Calculated properties

| crystal | space group | system | functional | remark | directional harmonic mean hole mass ⟨1/m<sub>h</sub>*⟩⁻¹ [m_e] |
|---|---|---|---|---|---|
| Hf2FePtSb2 | I-42d | +2.4% biaxial strain in the (001) plane, other dimensions held | r²SCAN+rVV10 | doubtful | 0.394 |